{"compound": "A-lanthanum oxide", "system": "vacancy–F defect pair (V_O–F_O), charge -3, spin 1, on the O site with 6 La at a mean 2.73 Å and the O site with 4 La at a mean 2.39 Å, about C1 symmetry, nucleus: La with 6 O at 2.41 to 2.94 Å, 3.71 Å from the atom with the most spin", "method": "PBEsol on HSE06 geometries", "remark": "hardly checked against measurements for such a metal; the ground state is unsure; the orbital term is left out, and may be large; the isotropic part lacks core polarization", "isotropic part of the ¹³⁹La hyperfine tensor [MHz]": -0.64, "anisotropic ¹³⁹La hyperfine coupling constant b (A∥ = a + 2b) [MHz]": -3.10}